formula	space group	method	remark	mixing energy relative to YW4Cu3O12 and YMo4Cu3O12 in the Im-3 structure [meV per atom]
YMo3WCu3O12	R-3	HSE03	doubtful: it includes the strain energy of another functional's geometry	-11.88